Calculated properties

According to r2SCAN, Si8TaTi2Zr [Pmm2, #25] has a near-Fermi-level density of states (DOS, window half-width ≈ 0.4 eV) of 0.334 states/eV per atom.
According to PBE, a Si_C⁰ center in C3Si5 [P-43m, #215] (32-atom cell, Si-rich) (remark: doubtful: it includes the strain energy of another functional's geometry) has an E_form of 1.57 eV.
Measurements on BN (cubic, F-43m) find an electron affinity of -0.3 eV. According to LDA, a free-standing 2D crystal of BN [P-6m2, #187] (2 layers) (remark: doubtful) has an E_vac − E_CBM of 1.81 eV.
At the MACE-MPA-0 (machine-learned potential) level, AlGaIn2O6 [R3, #146] shows a formation energy per atom of -2.11 eV per atom.
At the PW91 level, a neutral Li interstitial in SiGe [Cmc21] (under +2.4% of biaxial strain in the (10-10) plane, 32-atom cell, Ge-rich) (remark: doubtful: it includes the strain energy of another functional's geometry) shows an E_form of 0.16 eV.
At the PBE level, AlBN2 [P3m1] shows a volume per atom of 8.3 Å3/atom.
According to PBEsol+D3(BJ), BrCl4ILi6 [Cmmm, #65] has a one-third of the trace of the high-frequency dielectric tensor of 3.414 and an orientationally averaged refractive index in the long-wavelength limit of 1.848.
According to PBEsol, Mo2Nb2W [R-3m, #166] has a unit-cell edge length a of 4.504 angstrom, a unit cell dimension c of 13.79 angstrom, a ρ of 11.54 g/cm³, a mean NN distance of 2.733 angstrom and a minimum nearest-neighbour distance of 2.721 angstrom.
At the PBEsol level, bcc Fe(001) (9.8 Å film) (remark: doubtful) shows a film thickness t from the outermost nuclear positions of 8.397 angstrom.
According to MS2, a Ga_Ge center in a sheet of GeS2Se2Sn (25% Ga) has a computed largest spacing between adjacent energy levels near the Fermi level of 0.725 eV and a computed E_LUMO − E_HOMO of 0.000 eV.
According to PBEsol, the (11-20) surface of Li4PCl [R-3m] (10.5 Å film) has a mean NN distance of 2.400 angstrom, a film thickness t from the outermost nuclear positions of 8.525 angstrom and a minimum nearest-neighbour distance of 2.345 angstrom.
According to PBE, ordered W0.5Mo0.5(001) [Imma, #74] (13.3 Å film) has a work function Φ of 4.63 eV.
At the r2SCAN level, a V_Si⁰ center (site 5 of 7) in ordered Sn0.0625Si0.4375Ge0.5 [P1, #1] (32-atom cell, from the pure elements) (remark: doubtful: it includes the strain energy of another functional's geometry) shows an E_form of 3.22 eV.
According to PBE+D3(BJ), a free-standing 2D crystal of CGe2O2 [I-4m2, #119] (2 layers) has a mean NN distance of 1.855 angstrom, a separation of the outermost nuclei along the surface normal of 10.50 angstrom and a mean layer spacing of 6.274 angstrom.
In experiments on O3SiZn (ilmenite), the bulk modulus is 216 GPa (K' assumed 4, static compression XRD). According to MACE-MPA-0 (machine-learned potential), O3SiZn [R32, #155] has a compression modulus of 205 GPa.
According to PET-OMat-S+D3(BJ) (machine-learned potential), Ge2N4Si(010) [P21/m, #11] (4.5 Å film) has a surface formation energy of 2.54 J/m^2.